Calculated properties

TPSS gives monoclinic ordered Mg₀.₂₅Zn₀.₅Cd₀.₂₅O (Pm) (remark: doubtful: it includes the strain energy of another functional's geometry) an enthalpy of mixing ΔH_mix from the Amm2 end members MgZn₃O₄ and MgCd₃O₄ of 23.85 meV per atom.